Calculated properties

We ran DFT (PBE) on vysotskite (PdS) (P42/m) and found that its E_f is -0.38 eV atom⁻¹. In the lab, it shows a formation enthalpy of -18 kcal/mol (298 K).

When C14 Laves phase Cr2Ti is calculated with PBE+D3, the E_f is -0.09 eV atom⁻¹.

When cubic Laves phase lanthanum dialuminide (Fd-3m) is calculated with rev-vdW-DF2, the E_f is -0.52 eV atom⁻¹. In experiments on it, the formation enthalpy is -151 kJ/mol (cubic, 298 K).

We ran r2SCAN meta-GGA on rock-salt LaTe (Fm-3m) and found that its E_f is -1.84 eV atom⁻¹. As measured, it has a formation enthalpy of -279.2 kJ/mol, or -1.447 eV/atom (298 K, Knudsen effusion mass spectrometry).